DFT results

Crystal  Space group  System  Functional  Remark  Result
wurtzite CdS  P63mc  B on S's site  DD-RSH-CAM  -  r_min(B–S), charge state q = +3 1.84 Å; off-center distance of the B dopant, charge state +3 2.73 Å; r_min(B–S), charge state q = +1 1.83 Å; off-center distance of the B dopant, charge state +1 2.94 Å; r_min(B–Cd), charge state q = -1 2.27 Å; off-center distance of the B dopant, charge state -1 0.06 Å
Si4O5N2 on Si(001)  -  Si atom (bonded to 1 O at 1.70 Å and 2 Si at 2.44 to 2.46 Å; 1.3 Å from the defect's centre; 1.7 Å into the Si from the interface) at a Si vacancy (charge 0; 0.6 Å into the Si from the interface) in a stack  PBEsol ΔSCF on HSE06 geometries  atoms' shifts narrowly missed their lab check; one small model of the interface; atoms move off their sites; the frozen core made Si's shifts 12% too large in test molecules  Si 2p CLS vs. the same atom with the defect absent 1.55 eV; initial-state part of the defect-induced Si 2p BE shift (same atom, with vs. without the defect) 1.71 eV; contribution of final-state screening to the silicon 2p XPS shift compared with the same atom without the defect -0.16 eV
amorphous mixed oxide of indium, gallium and zinc in the atomic proportions 5:1:3  -  O atom (neighbours In at 2.07 Å (which has 5 O), In at 2.09 Å (6 O), In at 2.20 Å (6 O); 3.6 Å from the defect) at an O vacancy (charge 0; the missing O was bonded to 2 In, 1 Ga and 1 Zn; nearest metals In at 1.6 Å, In at 2.0 Å, Zn at 2.5 Å, Ga at 2.8 Å and Zn at 3.6 Å), 1 eV broadening, energies calibrated against the measured ZnO peak  r2SCAN with half a core hole  such values missed their lab check; a learned potential made the glass  leading-edge position of the O K-edge XAS at σ_abs = 0.25 Mb 531.05 eV; O K-edge XAS intensity-weighted average energy (IWAE, 528–548 eV) 538.06 eV; position of the 1st of 2 absorption peaks at the O K edge 533.7 eV; E_peak (O K-edge XAS, 2nd of 2 peaks) 538.2 eV
initially unpassivated tungsten (110) surface with fluorine adsorbed to an areal density of 14.2 atoms/nm²  -  reaction 1/2 F2(g) → F(surface), surface area of 0.85 nm² per cell  rev-vdW-DF2//r2SCAN+rVV10  r2SCAN+rVV10 missed its lab check  cumulative average reaction energy up to this coverage, starting from zero -3.85 eV; average ΔE of reaction over the coverage range from 10.6 per nm² to the present coverage -3.63 eV
cubic platinum  Fm-3m  free-standing 1.72 nm diameter [110] nanowire, 43 atoms/cell  r2SCAN on rescaled PBEsol geometries  this method missed its lab check on elements' work functions  WF 5.58 eV
ScF2(H2O)–OSc(OH)2(H2O) + H3O⁺(aq) (Sc–O acid hydrolysis, Sc2O3 cluster model)  -  hydrolysis in 1 M etchant with 3 extra explicit solvent waters  LC-ωPBE-D3(BJ)/SMD//B3LYP-D4  this method missed its lab check; includes the metal's uptake of water; the metal may hold too few waters; forms with a further bridge, which can be much lower, were left out  complexation free energy at 25 °C (reactant complex minus separated reactants) -95.2 kJ mol⁻¹; free energy barrier to Sc–O bond breaking measured from the isolated reactants at 25 °C -43.5 kJ mol⁻¹; Gibbs free energy of the product complex relative to the separated reactants at 25 °C -86.5 kJ mol⁻¹
vapor-phase ligand metathesis of SiH2Cl2 with AlI3 giving SiHCl2I and AlHI2  -  -  transition-state theory with Eckart tunneling on PBE0-D3(BJ)//ωB97X-D3(BJ)  not checked against measurements  log10 k at 100 °C (high-pressure limit, k in cm³ molecule⁻¹ s⁻¹) -23.9; log10 k at 200 °C (high-pressure limit, k in cm³ molecule⁻¹ s⁻¹) -22.1; log10 k at 300 °C (high-pressure limit, k in cm³ molecule⁻¹ s⁻¹) -20.9; log10 k at 400 °C (high-pressure limit, k in cm³ molecule⁻¹ s⁻¹) -20.1
a 3-atom Mo cluster on fluorinated α-Al2O3(0001), with 15.3 bridging F per nm²  -  lowest heaped or upright form  r2SCAN+rVV10  -  shortest Mo-Mo distance in the cluster 2.11 Å; d_min to surface F 2.62 Å; net Bader charge of the cluster 0.10 e; net Hirshfeld spin moment of the cluster 1.9 Bohr magnetons; cluster/support interaction energy with the isolated cluster kept at its adsorbed geometry (positive for attraction) 0.44 eV
tetragonal copper dialuminide  I4/mcm  F trapped at a vacancy of Al, F at a site neighboring 2 Al  r2SCAN meta-GGA  -  Bader charge on F -1.00 e; F Bader volume 12.5 Å3
amorphous mixed oxide of indium, gallium and zinc in the atomic proportions 4:2:3  -  Zn atom (bonded to 4 O; 3.10 Å from the defect) at an O vacancy holding one H (charge +1; as H on metal; the missing O was bonded to 3 In; nearest metals In at 2.0 Å, In at 2.2 Å, In at 2.2 Å, Ga at 3.0 Å and Zn at 3.1 Å)  r2SCAN meta-GGA  such values missed their lab check; a learned potential made the glass  ⁶⁷Zn quadrupolar coupling constant C_Q 21.2 MHz; EFG asymmetry parameter η 0.43
AlN(0001), with NH2 on three in four of the top Al atoms and NH3 on the rest  -  reaction N-H* + Ru(acac)2(CO)2 → N-Ru(acac)(CO)2* + Hacac (Ru(acac)2(CO)2 = bis(acetylacetonato)dicarbonylruthenium), 1.00 nm² cell, gas at 10 Pa  transition-state theory on ωB97M-V//r2SCAN+rVV10  r2SCAN+rVV10 missed its lab check on sticking probabilities; a higher saddle may lie on the way; no saddle was found; the polar slab has an unscreened field  log10 γ (γ = reaction probability per collision) at 250 °C -10.9
amorphous Si3N4 with 4.3 NH2 and 4.3 NH per nm²  -  reaction [C5HF6O2]* + RuO4 → [C5HF6O2]O2RuO2* at a full inhibitor layer of hexafluoroacetylacetone (enol) (bound by Hhfac + NH2* → C5HO2F6* + NH3; 1.7 per nm²), less one molecule per cell,, 1.16 nm² cell, gas at 10 Pa  transition-state theory on r2SCAN+rVV10  not checked against measurements; its edge-sharing tetrahedra may be unusually reactive; one patch of a glass that a learned potential made; the product can fall back, so it assumes a further step that takes 1 s; the slab has a lower form; with estimated vibrations  common logarithm of the net per-site reaction rate in s⁻¹ at 150 °C, competition from other reactions ignored 0.7; common logarithm of the net per-site reaction rate in s⁻¹ at 250 °C, competition from other reactions ignored 0.6; common logarithm of the net per-site reaction rate in s⁻¹ at 350 °C, competition from other reactions ignored -0.7
trigonal Al3Ni2  P-3m1  (10-10) surface, outer planes as cut: AlNi/AlNi/Al/AlNi at depths of 0.0/1.2/2.3/3.5 Å, axes: 4.0 × 4.0 × 4.9 Å  optB88-vdW//rev-vdW-DF2  not checked against measurements  WF 4.5 eV
reaction O2* → 2 O* on Ru(0001) precovered with 1.3 dmbd per nm²  -  1.59 nm² cell, dmbd: 2,3-dimethylbutadiene  harmonic transition-state theory on r2SCAN+rVV10//rev-vdW-DF2  the same calculation in rev-vdW-DF2 missed its lab check on clean surfaces' barriers; any barrier to entering the layer is left out  log₁₀ of the reaction probability per gas-surface collision at 300 °C, without blocking by the layer 0.0
monoclinic HZO  Pc  O vacancy defect paired with H in an interstitial position, C1-symmetry defect of charge -1 at a 4-fold coordinated oxygen site, polar orthorhombic structure with alternating (001) layers of hafnium and zirconium  PBEsol at r2SCAN's lattice  -  H–Hf bond length at the defect 1.997 Å
SiH3(NiPr2) on θ-TaN(0001) capped by one full layer of NH standing in for the next N layer  -  molecularly adsorbed at 1.12 per nm²  rev-vdW-DF2  not checked against measurements; an idealized termination  adsorption energy, defined as E(adsorbate/surface) − E(surface) − E(free adsorbate) -0.55 eV